Computed values

crystal	space group	theory	result
monoclinic C4H8Cl4O2Re	C2/c, no. 15	r²SCAN+rVV10	energy of formation -0.54 eV per atom
orthorhombic rubidium copper hydride RbCu2H3	Cmcm, no. 63	r2SCAN meta-GGA	volume 15.7 Å³ per atom